| Compound | System | Theory | Remark | Result |
|---|---|---|---|---|
| amorphous In-Zn oxide (In:Zn = 1:5) | O atom (bonded to 1 In and 3 Zn at 2.01 to 2.19 Å), defect-free, quenched sample 4 | LAK on r2SCAN geometries | such values missed their lab check; a learned potential made the glass | ¹⁷O quadrupole coupling constant (C_Q) -3.83 MHz |
| fluorinated monoclinic ZrO2(-111) surface at a F coverage of 18.0 nm⁻² | reaction Zr(NH3)* + 4 F* → Zr vacancy + ZrF4(NH3)(g) at a top Zr atom (originally bonded to 6 F; already out on the surface, 6.4 Å from its lattice site), in a rebuilt form of the surface, 1.33 nm² cell | r2SCAN+rVV10 | not checked against measurements; includes a rearrangement of the surface; the surface has many rebuilt forms, and lower ones may exist; the surface is metastable, as it has a lower form | energy change on desorption of the etch product 2.93 eV |